Computed values

KAs in P212121, (001) surface, 17.3 Å film | DFT-PBEsol | electron affinity 1.17 eV
(100)-oriented BaMg2As2 surface in No. 139, film thickness 8.6 Å | DFT (r2SCAN) | electron affinity 3.27 eV
(11-20)-oriented In2Al2AsSb3 surface in No. 156, film thickness 8.8 Å | DFT (r2SCAN) | electron affinity 3.79 eV
(001)-oriented lanthanum aluminate surface in No. 15, film thickness 11.3 Å | DFT-PBEsol | electron affinity 1.54 eV
diamond (carbon), (111)-oriented surface, slab thickness 8.2 Å, H-passivated | optB88-vdW | electron affinity 1.27 eV
Mo2SSe2Te, 2D sheet | HISS (remark: doubtful) | electron affinity 4.13 eV
(001)-oriented lanthanum scandate surface in No. 11, film thickness 12.8 Å | r2SCAN+rVV10 | electron affinity 1.57 eV
orthorhombic silicon diarsenide, 2D sheet, 2-layer stack | PBEsol+D3 | electron affinity 4.03 eV
(001)-oriented CsTlF2 surface in No. 12, film thickness 10.8 Å | DFT (LDA) | electron affinity 2.00 eV
(100)-oriented Cs3AuGe4 surface in No. 59, film thickness 14.2 Å | DFT-PBEsol | electron affinity 2.01 eV
(010)-oriented BeZnSe2 surface in No. 31, film thickness 7.6 Å | HSEsol | electron affinity 2.75 eV
HgBr2 in P-3m1, sheet, 4 layers | HSE06+D3 | electron affinity 4.93 eV